First-principles data

Within r2SCAN shifted to the HSE06 gap, yttrium oxytungstate (space group P2₁2₁2₁) is found to have a n∞ of 2.06, an optical permittivity ε_opt of 4.25, a refractive index at 589 nm of 2.11, an optical anisotropy Δn in the long-wavelength limit of 0.008, a birefringence (λ = 589 nm) of 0.009 and a reciprocal dispersive power of 31.